compound  symmetry  system  functional  remark  result
LaTaO4  #115  P = 2.5 GPa  PBEsol  -  lattice parameter along the a axis 3.591 angstrom; cell parameter along the c axis 5.643 angstrom; ρ_calc 8.759 g/cm^3; average nearest-neighbor distance 2.157 angstrom; mean distance d_avg of the 8 nearest atoms from the La site 2.438 angstrom
Sn2SiGeO8  #47  -1% isotropic strain within the (001) plane  HSE06@PBE  -  computed band gap Eg 3.08 eV
Ni2AgSn  #225  keeping the Ni2PdSn lattice  optB88-vdW  -  computed band gap Eg 0.00 eV
Li3SbO4  #139  -  PBEsol  without LO-TO splitting  highest phonon wavenumber at q = 0 (without LO–TO splitting) 702 cm⁻¹
Sc2InGaO6  #146  -2.25% isotropic strain within the (10-10) plane  MACE-MPA-0 (machine-learned potential)  -  atomic volume 11.5 Å³/atom
HfSSe  P3m1  +1% biaxial strain in the (0001) plane  PBE+D3(BJ)  without LO-TO splitting  highest phonon wavenumber at q = 0 (without LO–TO splitting) 299 cm⁻¹
Li2NbBiO6  #146  +2.4% isotropic strain within the (0001) plane  PBEsol  -  strain energy 6.968 meV atom⁻¹; direction-averaged in-plane stress σip (positive for tension) 4.208 GPa
Cs2LiScCl6  #225  P = 4 GPa  PBEsol  -  computed band gap Eg 3.78 eV
RuCu9Al2  #164  P = 10 GPa  r2SCAN+rVV10  -  computed band gap Eg 0.00 eV
antiperovskite Cr3GaN  Pm-3m  -3.6% biaxial strain in the (001) plane  PBE  -  atomic volume 10.6 Å³/atom
BN  -  sheet, +0.8% biaxial strain in its plane  GFN1-xTB (tight binding)  -  computed band gap Eg 4.14 eV
ZnMn3Te4  #164  -  PBE  -  ρ_calc 6.659 g/cm^3; average nearest-neighbor distance 2.841 angstrom; lattice parameter along the a axis 4.213 angstrom; mean distance d_avg of the 8 nearest atoms from the Zn site 2.946 angstrom